formula & symmetry & case & theory & result \\
\hline
Au$_{2}$EuGe$_{2}$ & I4/mmm & - & LDA+U+SOC & average DOS within approximately ±0.2 eV of the Fermi level 0.322 states/eV per atom; largest local spin magnetic moment μ$_{spin}$ 6.693 μ_B; maximum absolute site-resolved orbital moment m$_{orb}$ 0.040 μ_B \\
NbZr$_{3}$S$_{8}$ & R$\bar{3}$m & sheet, 1 layer & rVV10 & average DOS within approximately ±0.2 eV of the Fermi level 0.444 states/eV per atom \\
In3NSb2 & I-4m2 & (100) surface, 8.4 Å film & r²SCAN & average DOS within approximately ±0.2 eV of the Fermi level 0.155 states/eV per atom \\
Ni$_{4}$Pt$_{4}$Fe & I4/mmm & - & GGA-PBEsol & average DOS within approximately ±0.2 eV of the Fermi level 0.948 states/eV per atom; spin polarization near E$_{F}$ -26.73 %; modulus of rigidity (Hill average) 104.6 GPa; aggregate Young's modulus Y (VRH) 275.0 GPa; c$_{11}$ 407.3 GPa; c$_{12}$ 137.6 GPa \\
MoTa$_{3}$As$_{3}$P(010) surface & Cm & 5.0 Å film & GGA-PBEsol & average DOS within approximately ±0.2 eV of the Fermi level 0.593 states/eV per atom \\
ScV2Ga4 & I4/mmm & (101) surface, 12.0 Å film & HSE & average DOS within approximately ±0.2 eV of the Fermi level 0.457 states/eV per atom \\
PdLaMgSi$_{2}$(100) surface & I$\bar{4}$m2 & 8.3 Å film & DFT-LDA & average DOS within approximately ±0.2 eV of the Fermi level 0.581 states/eV per atom \\
ZnNi$_{2}$Ca$_{2}$(100) surface & Immm & 8.2 Å film & r²SCAN & average DOS within approximately ±0.2 eV of the Fermi level 0.551 states/eV per atom \\
Co$_{2}$RuMo$_{3}$Si$_{3}$(11$\bar{2}$0) surface & P3m1 & 3.9 Å film & r²SCAN+rVV10 & average DOS within approximately ±0.2 eV of the Fermi level 0.880 states/eV per atom \\
YRu2CP & Cmcm & - & r²SCAN+SOC & average DOS within approximately ±0.2 eV of the Fermi level 0.316 states/eV per atom \\
CuPt$_{3}$Co$_{2}$(101) surface & P4/mmm & 7.8 Å film & AM05 & average DOS within approximately ±0.2 eV of the Fermi level 1.119 states/eV per atom; spin polarization near E$_{F}$ -56.12 %; largest local spin magnetic moment μ$_{spin}$ 2.022 μ_B \\
AuZr & P4/nmm & - & MS-PBEl & average DOS within approximately ±0.2 eV of the Fermi level 0.526 states/eV per atom; mean Fermi velocity ⟨v$_{F}$⟩ 4.979 10⁵ m/s \\